Calculated properties

Crystal & Symmetry & Method & Formation enthalpy [eV per atom] \\
\hline
LiSO3Br & C2/m & r2SCAN+rVV10 & -1.49 \\
ReOBr4 & I4/m & r2SCAN+rVV10 & -0.67 \\
FeAl2Se4 & I-4 & DFT-r2SCAN & -0.82 \\
Ca4Pd3Sb8 & P-4m2 & r2SCAN+rVV10 & -0.70 \\
YAtBr$_{2}$ & C2/m & r2SCAN+rVV10 & -1.86 \\
Y$_{3}$CoNi$_{2}$ & Pnma & DFT-r2SCAN & -0.22 \\
VFeAlC & P-3m1 & DFT-r2SCAN & -0.26 \\
LaRh$_{5}$Sb$_{2}$ & Immm & DFT-r2SCAN & -0.54 \\
C7H8O2 & P21/c & r2SCAN+rVV10 & -0.16 \\
Ca2AlMoO5 & Cc & r2SCAN+U & -2.96 \\
CaYIn$_{2}$Te$_{4}$ & P2/m & r2SCAN+rVV10 & -1.09 \\
CaMg$_{2}$Au$_{2}$In$_{2}$ & R$\bar{3}$m & DFT-r2SCAN & -0.53 \\
InGeF$_{7}$ & P2$_{1}$ & DFT-r2SCAN & -2.69 \\
Rb$_{2}$AgMgCl$_{5}$ & Cmc2$_{1}$ & r2SCAN+rVV10 & -1.90 \\
HoMn$_{2}$Si$_{2}$ & I4/mmm & DFT-r2SCAN & -0.64 \\
Ba$_{3}$Zn$_{2}$Al$_{4}$ & P$\bar{6}$m2 & DFT-r2SCAN & -0.23 \\
BaIn$_{2}$SnBi$_{2}$ & Pmc2$_{1}$ & r2SCAN+rVV10 & -0.29 \\
Sr$_{2}$PtGe & P2$_{1}$/m & DFT-r2SCAN & -0.82 \\
BaCaCuTe3 & Cmcm & r2SCAN+rVV10 & -1.30 \\
ordered ScSb$_{0.75}$P$_{0.25}$ & Cmmm & DFT-r2SCAN & -1.22 \\
C11H13N5NiOS4 & P21 & r2SCAN+rVV10 & -0.12 \\
C$_{9}$H$_{5}$O$_{5}$Re & P$\bar{1}$ & r2SCAN+rVV10 & -0.47 \\
VNi$_{2}$Pd & I4/mmm & DFT-r2SCAN & -0.17 \\
CaLa$_{2}$YAs$_{4}$ & P2/m & r2SCAN+rVV10 & -1.61 \\